First-principles data

With PBEsol, we obtain for Sc2 Se3 [R3̄, no. 148] a ΔHf of -1.70 eV per atom.
Calculations on ordered GaSe₀.₇₅S₀.₂₅ [P6₃mc, no. 186] (-2.4% uniaxial deformation along [11̄00]) with MACE-MPA-0+D3(BJ) (machine-learned potential) yield an average volume per atom of 23.8 Å³ per atom.
Calculations on Sr2GeO2Se2 [C2/m] (on the lattice of Sr2GeO2S2) with mBJ yield a theoretical bandgap energy of 2.58 eV.
With r2SCAN+D3(BJ), we obtain for AlSbSe2Te [P3m1] a theoretical bandgap energy of 0.00 eV.
Calculations on Au5 Sn1 [R32, no. 155] ([0001], [11̄00] shear strain component = +4.5%) with PBEsol+D3 yield a density of states within about 0.2 eV of the Fermi energy of 0.283 states/eV per atom.
With r2SCAN, we obtain for Ga1 N3 Sc2 [Amm2, no. 38] a theoretical Eg^dir of 1.503 eV.
With HSE06+D3(BJ), we obtain for C4 N5 S3 [P1̄, no. 2] (1.5 GPa) a density of states within about 0.4 eV of the Fermi energy of 0.133 states/eV per atom.
Calculations on Re1 Ta4 Te10 [Cm, no. 8] (under biaxial strain of +1% in the (001) plane) with r2SCAN+rVV10 yield a maximum distance from Re to its first-shell neighbors of 2.731 Å and a lattice strain Δd/d0 of the (001) planes of -0.601 %.
Calculations on Ag1 Au1 Pd2 Sn2 [P3m1, no. 156] with PBEsol (remark: without LO-TO splitting) yield a highest-frequency Γ mode without LO–TO splitting of 160 1/cm.
With HISS, we obtain for Al1 Ir1 Li1 Ta1 [F4̄3m, no. 216] an average volume per atom of 14.2 Å³ per atom.
With HSE06, we obtain for Nb3 Ru1 [Pm3̄n, no. 223] a density of states within about 0.2 eV of the Fermi energy of 0.559 states/eV per atom.
Calculations on ordered Y₃Sc₀.₅In₀.₅N₄ [P2/m, no. 10] with HSE06 yield a theoretical Eg^dir of 1.471 eV.
Calculations on Zn3P2O8 [P-1] (-0.75% uniaxial strain along [010]) with r2SCAN yield an electron effective mass of 0.43 m_e.
With LDA, we obtain for Bi1 Y1 [Pm3̄m, no. 221] a ΔHf of -0.74 eV per atom. In experiments on Bi1 Y1 (NaCl type, Fm-3m), the formation enthalpy is -44 kcal/mol.
Calculations on Cu2 In1 Na1 Se4 Ti1 [P4̄2m, no. 111] with r2SCAN yield an average volume per atom of 26.6 Å³ per atom.
With PBEsol, we obtain for C1 Ga2 Ti6 [P4/mmm, no. 123] a softest optical mode frequency at q = 0 (negative if unstable) of 139.3 1/cm.